Computed values

[WC] cubic MgPtCuIn in F-43m, no. 216: mean density of states in a window of roughly ±0.2 eV centred on E_F = 0.295 states/eV per atom, Fermi velocity averaged over the Fermi surface = 11.25 10⁵ m/s
[LDA] ilmenite-type CoMnO3: mean density of states in a window of roughly ±0.2 eV centred on E_F = 0.644 states/eV per atom, largest on-site spin moment = 2.476 μB